Computed values

crystal & case & functional & remark & mass-weighted structural difference ΔQ = (Σ m_i ΔR_i²)^½ between charge states 0 and -1 [amu^½ Å] & peak atomic displacement for the 0/-1 charge-state pair [angstrom] \\
\hline
4H-SiC & Ag(Si) defect, Si_h site, net magnetic moment 3 μB when the charge is 0 and 2 μB when it is -1 & r2SCAN & the spin is unsure & 0.69 & 0.04 \\